We ran DD-RSH-CAM on Sr_Zn in ordered Mg0.5Zn0.5Se [P-4m2] (ordered alloy) and found that its transition level (2+/0) above Ev is 0.35 eV and its transition level (2+/0) below Ec is 3.41 eV.
When an O atom (neighbours Zn at 1.86 Å (which has 4 O), Zn at 1.93 Å (4 O), In at 2.08 Å (4 O); 2.63 Å from the defect) at an O vacancy holding one H (charge -1; as H on metal; the missing O was bonded to 1 In, 1 Ga and 1 Zn; nearest metals Ga at 1.6 Å, Zn at 1.7 Å, In at 2.5 Å, Zn at 3.2 Å and Ga at 3.2 Å) in amorphous In-Ga-Zn-O (In:Ga:Zn = 1:2:1) is calculated with r2SCAN ΔSCF (remark: not checked against measurements; a learned potential made the glass; metals trap two of the electrons, and in HSE06 such forms are almost never as stable as charge +1; without the cell's charged background, about 0.2 eV higher per unit of positive charge), the O 1s XPS binding energy shift vs. the mean over O atoms in the defect-free film is -0.60 eV.
When BCl(OH)2 + H2O → B(OH)3 + HCl (gas-phase protonolysis) is calculated with transition-state theory with Eckart tunneling on CCSD(T)//ωB97X-D3(BJ) (remark: the same calculation in ωB97M-V missed its lab check on rates), the log10 k_HPL at 100 °C (k in cm³/molecule/s) is -21.3, the log10 k_HPL at 200 °C (k in cm³/molecule/s) is -19.6, the log10 k_HPL at 300 °C (k in cm³/molecule/s) is -18.4 and the log10 k_HPL at 400 °C (k in cm³/molecule/s) is -17.6.
We ran r2SCAN+rVV10 on a short-circuited metal-insulator-metal stack (metal: Pt(111), insulator: wurtzite Al0.67Sc0.33N(0001)) (8 cation planes thick, ordered alloy with zigzag chains of the rarer cation, fcc Pt strained to fit the film, single domain, with 1/3 F added for each outermost cation at its top interface, polarized toward the top interface, planes counted from the interface that the polarization points away from) (remark: not checked against measurements) and found that its mean QTAIM charge of the cations in cation plane 1 is 2.23 e, its mean QTAIM charge of the cations in cation plane 2 is 2.23 e, its mean QTAIM charge of the cations in cation plane 3 is 2.23 e, its mean QTAIM charge of the cations in cation plane 4 is 2.23 e, its mean QTAIM charge of the cations in cation plane 5 is 2.23 e and its mean QTAIM charge of the cations in cation plane 6 is 2.23 e.
We ran TASK on N vacancy near the amorphous Al2O3/amorphous Si3N4 interface (d = 1.2 Å from interface 2 into a-Si3N4, local coordination 3 × Si) (remark: one site in one model; a metastable level in HSE06; the defect moves or rebonds away from this site; the same calculation in HSE06 missed its lab check) and found that its +1/0 CTL referenced to the VBM of amorphous Si3N4 is 2.12 eV and its 0/-1 CTL referenced to the VBM of amorphous Si3N4 is 1.79 eV.
We ran rev-vdW-DF2 on the band of the O-H stretch of weakly hydrogen-bonded OH bonded to Si (the lower in wavenumber of 2 such; one mode per cell) at the reacting site after the step Hf-O-H* + AlMe3 → Hf-O-AlMe2* + CH4 (earlier: HfCl4 binds at O-H and loses Cl as HCl, then H2O replaces the grafted group's Cl with OH, releasing HCl (three times)) on α-cristobalite SiO2(101) with 4.9 single silanols per nm² (1.6 nm² cell) (remark: not checked against measurements; the product may have lower forms) and found that its infrared band strength per cell for out-of-plane polarisation is 150 km/mol.
When an ordered monolayer of the phosphonic acid C11H23O3P (R-PO(OH)2 → RPO3H* + ½ H2, R = undec-10-enyl) on bare Ta(110) is calculated with BEEF-vdW on rev-vdW-DF2 geometries (remark: this kind of calculation missed its lab check), the energetically most favorable coverage on a per-molecule basis (out of 3.72, 4.35 and 5.21) is 4.35 molecules/nm².
We ran r2SCAN meta-GGA on a Ga atom (bonded to 4 O; 3.15 Å from the defect) at an O vacancy holding one H (charge +1; as H on metal; the missing O was bonded to 2 Ga and 1 Zn; nearest metals Ga at 1.6 Å, Zn at 2.4 Å, Ga at 2.4 Å, Ga at 3.1 Å and Ga at 3.1 Å) in gallium zinc oxide (amorphous, 2 Ga per 1 Zn) (remark: such values missed their lab check; a learned potential made the glass) and found that its C_Q (e²qQ/h) of ⁷¹Ga is 15.9 MHz and its asymmetry parameter η of the electric field gradient tensor is 0.67.
We ran HSE06 on r2SCAN geometries on an O atom (bonded to 4 In; 3.00 Å from the defect) at interstitial H (charge -1; as H on metal; nearest metals In at 1.8 Å, In at 3.1 Å, In at 3.4 Å, In at 3.5 Å and In at 3.5 Å) in amorphous In-Ga-Zn-O (In:Ga:Zn = 4:1:1) (remark: such values missed their lab check; a learned potential made the glass; usually not the lowest form at this charge) and found that its nuclear quadrupole coupling constant C_Q of ¹⁷O is 1.43 MHz.
When the aqueous cleavage of the Nb-O bond of NbO(OH)2-ONbO(OH)2 (a cluster model of Nb2O5) by HF2⁻ (3 further explicit waters, etchant at 1 mol/L, a path on which the metal first binds the new group) is calculated with ωB97M-V/SMD//B3LYP-D4 (remark: this method missed its lab check; includes the metal's uptake of water; the metal may hold too few waters; forms with a further bridge, which can be much lower, were left out), the electronic complexation energy (reactant complex minus separated reactants) is -117.0 kJ/mol, the Eel(TS1) − Eel(separated reactants) for Nb–F bond formation with H transfer is -112.6 kJ/mol, the E_elec of the Nb–F bond-forming transition state TS2 relative to the sum of the isolated reactant energies is -143.8 kJ/mol and the ΔE_elec of the product complex vs. separated reactants is -162.1 kJ/mol.
We ran PBEsol on HSE06 geometries on the W_Hf-H_i associate in ordered Hf0.5Zr0.5O2 [Pc] (polar orthorhombic phase, Hf and Zr in alternate (001) planes, charge 0, spin 1/2, about C1 symmetry, nucleus: O with 1 Hf at 2.10 Å, 1 H at 2.11 Å, 2 Zr at 2.15 to 2.26 Å and 1 W at 2.22 Å, 2.22 Å from the atom with the most spin) and found that its ¹⁷O A_iso is 3.76 MHz, its anisotropic part b of the ¹⁷O hyperfine interaction (A∥ = a_iso + 2b) is -2.06 MHz, its electric quadrupole interaction constant eQV_zz/h of O-17 is -3.43 MHz and its net spin within the atom's Voronoi cell is 0.018 electrons.
We ran HISS on O on N's site with added H near the interface of Al2O3 on Al0.25Ga0.75N(0001) (d = 3.6 Å into Al0.25Ga0.75N, interface 1: Ga-polar Al0.25Ga0.75N(0001)/Al2O3) (remark: one site in one model; not checked against measurements) and found that its passivation reaction energy relative to H2 molecules, with the Fermi level at Al0.25Ga0.75N midgap (negative if exothermic) is 1.32 eV.
We ran HSE06 hybrid DFT on the Lu_Hf-Cu_i associate in monoclinic HfO2 [P21/c] (charge -1, spin 1/2, about C1 symmetry, nucleus: Hf with 7 O at 2.07 to 2.28 Å and 1 Cu at 2.69 Å, 2.69 Å from the atom with the most spin) (remark: hardly checked against measurements for such a metal; this charge is never the stable one; the orbital term is left out, and may be large; the isotropic part lacks core polarization) and found that its smallest-magnitude principal value of the ¹⁷⁷Hf hyperfine tensor is 4.14 MHz, its principal component of A(¹⁷⁷Hf) with the second-largest magnitude is -5.17 MHz and its largest-magnitude principal value of the ¹⁷⁷Hf hyperfine tensor is -7.65 MHz.
We ran HSE06 on r2SCAN+rVV10 geometries on gadolinium-doped HfO2 in the polar Pca2_1 phase, Gd on 6.25% of cation sites with compensating V_O on 1.56% of O sites (Hf30Gd2O63 SQS (one configuration), (001) film strained biaxially by +2%, collective polarization reversal with role reversal of polar and spacer layers) (remark: 4f levels left out) and found that its calculated E_gap (at the transition state) is 4.95 eV.
When the clean GaN(10-10) surface with an adsorbed Nb_2 cluster (most stable structure located, not reacted with the substrate) is calculated with r2SCAN+rVV10 (remark: this method missed its lab check; the intact adatom is only metastable; rests on an intact structure that is metastable against reacting with the surface), the energy per atom to break the cluster up completely into isolated adatoms on the surface is -0.01 eV and the detachment energy of one atom to an isolated adatom is -0.01 eV.
When tetragonal SrTiO3(001) with SrO termination, initially bare, after uptake of 9.9 HBr/nm² (A = 1.21 nm² per surface cell) is calculated with r2SCAN+rVV10 (remark: a lower structure may exist; a rebuilt layer, which a real surface needn't reach), the mean Bader charge per added hydrogen atom bonded to 1 O is 0.58 e and the mean bonded H-O interatomic distance, added H attached to 1 O is 0.970 Å.
When the gas-phase ion-pair formation e⁻ + Ti(OMe)4(SMe2) → Ti(OMe)4⁻ + Me2S⁺ + e⁻ is calculated with B2GP-PLYP-D3(BJ)//ωB97X-D3(BJ) (remark: not checked against measurements), the thermochemical reaction threshold ΔE(0 K) is 8.75 eV.
When a surface Zn atom (bonded to 2 O and 2 F, and to O of the adsorbate; 2.6 Å below the adsorbate-free surface's top heavy atom) beside intact adsorbed acetic acid on fluorinated wurtzite ZnO(10-10) (F coverage 11.9 nm⁻²) (adsorbed at a surface density of 0.75 × 10¹⁴ per cm²) is calculated with HSE06 ΔSCF on r2SCAN+rVV10 geometries (remark: its lab check passed, but had no case like this; the surface is metastable, as it has a lower form; its calibration, in a metal, may not carry over), the Zn 2p3/2 binding energy (referenced to the vacuum level of the adsorbate-free surface, calibrated to one measured line) is 1028.62 eV.
When the Si_C-C_i associate in cubic diamond (C) (charge +1, spin 1/2, about Cs symmetry, nucleus: C with 3 C at 1.30 to 1.44 Å, part of the defect and with the most spin) is calculated with HSE06 hybrid DFT, the A(¹³C) principal value (smallest in magnitude) is 79.8 MHz, the intermediate-magnitude principal value of the ¹³C hyperfine tensor is 81.6 MHz, the largest-magnitude principal value of the ¹³C hyperfine tensor is 289 MHz and the core spin-polarisation contribution to the ¹³C Fermi contact term is -79.9 MHz.
When MgZnO2 (Pmc21) with 6.25% of the Zn sites occupied by Sb (1.3×10²¹ cm⁻³) (ordered alloy, neutral dopants (periodic supercell), pristine r2SCAN lattice, site symmetry Cs, spin-orbit coupling excluded) is calculated with TASK on r2SCAN geometries (remark: the same calculation in HSE06 missed its lab check; another form is close in energy, and other methods may prefer it; dopant states pin the Fermi level, so the carrier count is an estimate), the increase in the optical gap ΔEg,opt (undoped host, rigid bands, equal electron density) is 0.703 eV, the optical effective mass for the same electron doping modeled by a rigid Fermi-level shift in the undoped host is 0.460 m_e and the unscreened plasma energy of the undoped host in the rigid-band approximation at the same electron concentration is 1.42 eV.
We ran transition-state theory on r2SCAN+rVV10 on the etch step (*Ge)3GeBr + H2O(g) → (*Ge)2GeBr(OH) + *GeH (H2O breaking the Ge-Ge back bond) on Ge(111) capped by a monolayer of Br, one on each topmost Ge (A = 1.25 nm² per surface cell) (remark: this method missed its lab check on barriers) and found that its log10 of the rate per empty site in s⁻¹ for gas-phase reactant at 1 Torr crossing the barrier at 25 °C is -38.1, its log10 of the rate per empty site in s⁻¹ for gas-phase reactant at 1 Torr crossing the barrier at 250 °C is -20.8, its log10 of the rate per empty site in s⁻¹ for gas-phase reactant at 1 Torr crossing the barrier at 600 °C is -11.5 and its log10 of the kinetic constant in s⁻¹ for the adsorbed molecule passing over the barrier at 25 °C is -31.9.
When the Mg_Zr-Ti_Zr associate in monoclinic ZrO2 [P21/c] (q = -2) is calculated with r2SCAN meta-GGA (remark: such values missed their lab check), the initial-state ΔEB(O 1s), defective minus perfect crystal, for a single atom 2.9 Å from the defect centre (highest signed value of 3 site types there) is -0.57 eV, the defect-induced change in the 1s binding energy of one oxygen atom 3.0 Å from the center of the defect (initial-state model, relative to the perfect crystal) is -0.55 eV, the defect-induced change in the 1s binding energy of one oxygen atom 3.2 Å from the center of the defect (initial-state model, relative to the perfect crystal) is -0.33 eV, the defect-induced change in the 1s binding energy of one oxygen atom 3.6 Å from the center of the defect (initial-state model, relative to the perfect crystal) is -0.35 eV, the defect-induced change in the 1s binding energy of one oxygen atom 3.9 Å from the center of the defect (initial-state model, relative to the perfect crystal) is -0.78 eV and the initial-state ΔEB(O 1s), defective minus perfect crystal, for a single atom 4.1 Å from the defect centre (lower signed value of 2 site types there) is -0.78 eV.
We ran harmonic transition-state theory on RPBE//rev-vdW-DF2 on the reaction N2* → 2 N* on Mo/Si-terminated tetragonal MoSi2(110) and found that its log10(k1/s⁻¹), forward step, T = 200 °C is -4.1, its log10(k1/s⁻¹), forward step, T = 300 °C is -1.4, its log10(k1/s⁻¹), forward step, T = 400 °C is 0.5, its log10 of the reverse reaction rate per site in s⁻¹ at unit coverages and 300 °C is -11.1 and its log10 of the fraction of gas-phase collisions with the surface that lead to reaction at 300 °C is -12.2.
When CH_ad on the CoAl(110) facet terminated by both Al and Co in the presence of 14.3 preadsorbed aluminum atoms per nm² (lateral cell area: 0.91 nm²) is calculated with rev-vdW-DF2 (remark: the surface itself rearranges), the adsorption-induced work function change is -0.15 eV and the highest harmonic vibrational frequency of the adsorbate is 2933 1/cm.
When Ni(CO)4 on Ni/Si-terminated NiSi(111) with 3.5 preadsorbed CH3 per nm² (lateral cell area: 1.16 nm²) is calculated with rev-vdW-DF2, the Ni–C bond length in the adsorbate is 1.81 Å and the C–O bond length in the adsorbate is 1.15 Å.
When the gas-phase protolysis Ni(dmap)2 + N2H4 → Ni(NH2NH)(dmap) + Hdmap (Hdmap: 1-dimethylamino-2-propanol, dmap: 1-dimethylamino-2-propoxide) is calculated with PBE0-D3(BJ)//ωB97X-D3(BJ) (ωB97X-V for some structures) (remark: the same calculation in ωB97M-V missed its lab check on transition metals' reaction enthalpies), the ΔH_rxn at 298 K is 75.7 kJ/mol.
When a Ge dangling bond (backed by two O and one Ge) with P in place of the Ge near the interface of GeO2 on Ge(001) (model 2) (d_int = 1.2 Å (in a-GeO2, from interface #1)) is calculated with HSE06 hybrid DFT (remark: one site in one model; the defect moves or rebonds away from this site; its depth differs with its charge), the M_tot (spin) for charge state +1 is 1 μB, the shortest bond length of the P atom, to O, charge state +1 is 1.542 Å, the Q(P) from IAO analysis, charge state +1 is 1.71 e and the largest atomic Hirshfeld spin population, on Ge, charge state +1 is 0.26 μB.
We ran r2SCAN+rVV10 on the reaction Ti-O + CH3OH → Ti-OCH3 + H-O of one molecule with one Ti-O bond in amorphous TiO2 (at one 1.96 Å bond picked as typical, with the attacked Ti bonded to 6 O, and the leaving O to 3 Ti at angles of 99° and 102° to the bond, with the molecule beside it, before it reacts) (remark: a learned potential made the glass; other bonds change too) and found that its partial charge of the attacked titanium from Bader analysis is 2.30 e, its Bader charge on the leaving O atom is -1.18 e, its QTAIM charge of the molecule's O atom is -1.23 e and its Bader effective charge of the H atom that undergoes transfer is 0.65 e.
We ran rev-vdW-DF2 on the reaction SiCl2(CH3)2* → SiCl2CH3* + CH3* on Cu(111) (remark: not checked against measurements) and found that its reaction energy for separately adsorbed reactants and products is 0.50 eV.
When the Be_Ga-Fe_Ga associate in beta-Ga2O3 [C2/m] (charge 0, at a 6-fold site of Ga and a 4-fold site of Ga, C1 symmetry, local vibrational mode: the highest of 2) is calculated with PBEsol at r2SCAN's lattice (remark: its lab check passed, but had no case like this), the harmonic frequency ω is 891 1/cm.
We ran G0W0@ωB97X-D3(BJ)//ωB97X-D3(BJ) on gaseous GeMe3(Me-amd) (name: (N,N'-dimethylacetamidinato)trimethylgermane) (remark: not checked against measurements) and found that its binding energy of occupied level 17, counted from the highest, with levels of like energy grouped is 21.1 eV, its binding energy of occupied level 18, counted from the highest, with levels of like energy grouped is 21.7 eV, its binding energy of occupied level 19, counted from the highest, with levels of like energy grouped is 22.7 eV, its binding energy of occupied level 20, counted from the highest, with levels of like energy grouped is 23.5 eV, its binding energy of occupied level 21, counted from the highest, with levels of like energy grouped is 26.5 eV and its binding energy of occupied level 22, counted from the highest, with levels of like energy grouped is 28.7 eV.
We ran r2SCAN+rVV10//rev-vdW-DF2 on CuH adsorbed on Al/Cu-terminated θ-CuAl2(101) (remark: the same calculation in rev-vdW-DF2 missed its lab check) and found that its formation energy with respect to solid Cu and gas-phase H2 is -0.21 eV.